First-principles data

compound & case & functional & remark & result \\
\hline
gas-phase reaction BEt3 → BEt2 + Et & - & a collision-limit estimate on ωB97M(2)//PBE0-D3(BJ) & not checked against measurements & upper bound on log10(k∞/s⁻¹) at 200 °C -25.7; upper bound on log10(k∞/s⁻¹) at 300 °C -17.5; upper bound on log10(k∞/s⁻¹) at 400 °C -11.8 \\
fluorine-passivated α-Al₂O₃(0001) with 10.2 fluorine atoms per nm² & ligand transfer F* + SiHCl(CH3)2 → Cl* + SiHF(CH3)2, which hands Cl to a top Al atom (originally bonded to 2 O and 2 F), A = 1.37 nm² per surface cell & transition-state theory on r²SCAN+rVV10 & this method missed its lab check on barriers; the starting site has a lower form & log10 r (r in s⁻¹ per free site) from the gas phase at 1 Torr, 150 °C 2.8; log10 r (r in s⁻¹ per free site) from the gas phase at 1 Torr, 250 °C 2.4; log10 r (r in s⁻¹ per free site) from the gas phase at 1 Torr, 350 °C 2.1; log10(k/s⁻¹) from the adsorbed state at 150 °C 6.5; log10(k/s⁻¹) from the adsorbed state at 250 °C 7.7; log10(k/s⁻¹) from the adsorbed state at 350 °C 8.4 \\